Calculated properties

| Compound | Symmetry | Case | Functional | Strain normal to the (0001) plane [%] |
|---|---|---|---|---|
| hexagonal Al1 C2 Nb3 | P6₃/mmc, hexagonal | under biaxial strain of -2% in the (0001) plane | r2SCAN | 1.488 |
| CoPtCu6 | P-6m2 | -1.5% biaxial strain in the (0001) plane | PBE | 1.150 |